Crystal & Theory & Remark & 0 K thermochemical limit for the reaction [eV] \\
\hline
EI fragmentation Pd(CO)$_{2}$ + e⁻ → [CO]⁺ + Pd(CO) + 2e⁻ (gas phase) & PBE0-D3(BJ)//ωB97X-D3(BJ) & not checked against measurements & 15.48 \\